DFT results

According to r²SCAN, a Zn atom (neighbours O at 1.92, 1.94, 2.01 and 2.07 Å; H at 1.83 Å; nearest metal Zn at 2.90 Å; 1.83 Å from the defect) at interstitial H (charge 0; as H on metal; nearest metals Zn at 1.8 Å, Ga at 2.2 Å, Zn at 2.4 Å, Zn at 2.6 Å and Ga at 2.7 Å) in amorphous InGaZnO4 (cooled at 3 K/ps) (remark: a learned potential made the glass; this form is never the stable one in HSE06) has a s-like net spin within the atom's PAW radius of -0.010 electrons, a p-projected spin density integrated over the atomic PAW sphere of 0.000 electrons and a local d spin magnetization in the PAW sphere of 0.061 electrons.